When a surface Zn atom (bonded to 2 O and F, and to Cl of the adsorbate; 1.2 Å below the adsorbate-free surface's top heavy atom) beside reacted SiH2Cl2 (split into ClFH2Si (with F from the slab, with no bond to the surface) and Cl (on Zn)) on fluorinated ZnO(10-10) (wurtzite) with F at 11.9 per nm² (coverage 0.75 per nm²) is calculated with PBEsol ΔSCF on r2SCAN+rVV10 geometries (remark: its lab check passed, but had no case like this; the surface is metastable, as it has a lower form; other products may be lower), the Zn 2p3/2 BE shift from the substrate signal is 0.34 eV.